First-principles data

formula	symmetry	system	theory	remark	result
wurtzite GaN	P63mc	B on Ga's site next to Ca on Ga's site, charge 0, spin 1/2, about Cs symmetry, nucleus: Ca with 4 N at 2.22 to 2.29 Å, part of the defect, 3.14 Å from the atom with the most spin	DD-PBE0 on HSE06 geometries	-	⁴³Ca quadrupolar coupling constant CQ -1.74 MHz; net spin within the atom's Voronoi cell 0.000 electrons
neutral hydrolysis of the Zr–N bond of ZrF3-NH2 (a model cluster for the oxidized zirconium nitride surface) in water	-	3 further explicit waters, in pure water, hydrolysis	PBE0-D3(BJ)/SMD//B3LYP-D4	this method missed its lab check; the metal has fewer neighbors than in many solids, so may react far more easily than its film; the metal may hold too few waters; ωB97M-V's barriers on metals are below measured ones	maximum Gibbs energy rise from the reactants or any minimum to a later transition state at 25 °C 53.2 kJ/mol; log10 of the Eyring rate constant per bond (s⁻¹) in pure water at 25 °C 3.5